r2SCAN run on barium aluminum niobate [Fm-3m, No. 225] finished: density ρ = 6.42 g/cm3, energy above the convex hull of competing phases = 11 meV atom⁻¹, E_coh = 6.33 eV atom⁻¹
PBEsol run on A15 Mo3Pt [Pm-3n] finished: ω_log = 11.2 meV, λL (clean limit) = 56 nm, superconducting coherence length in the clean limit = 31 nm, superconducting gap variation over the Fermi surface = 80 %, λ⟨ω²⟩ = 227 meV²
PBEsol, Reuss's bound at 300 K run on L21 Pd2HfAl finished: Reuss-averaged bulk modulus at 300 K (PBEsol) = 164 GPa
Boltzmann equation in r²SCAN+rVV10 run on Na4BeP2 (sodium beryllium phosphide) [R-3m, No. 166] finished: mean phonon thermal conductivity κph at 300 K calculated using r2SCAN with van der Waals corrections = 2.88 W/m-K
r2SCAN run on Ti3InN (titanium indium nitride) [Pm-3m, No. 221] finished: formation energy from the elements = -1.0 eV atom⁻¹
r2SCAN run on LiLa2NbO6 [P21/c] finished: highest zone-centre vibrational wavenumber excluding the longitudinal-optical (LO) shift = 716 cm^-1, differential Raman cross-section per unit volume of the most intense peak between 120 and 400 cm⁻¹ = 72.9 10⁻⁹ per cm and steradian, combined scattering efficiency of all Raman peaks from 120 to 400 cm⁻¹ (longitudinal optical phonons omitted) = 420.0 10⁻⁹ per cm and steradian, peak area of the strongest Raman mode in the 120–400 cm⁻¹ region normalized to the area of the entire spectrum = 7 %
PBE run on intermetallic TiIn [P4/mmm, No. 123] finished: total magnetic moment per atom = 0.0 μB/atom
r²SCAN+rVV10, averaged at 300 K run on cesium lead iodide [Cmcm, No. 63] finished: average hole effective mass = 0.59 m0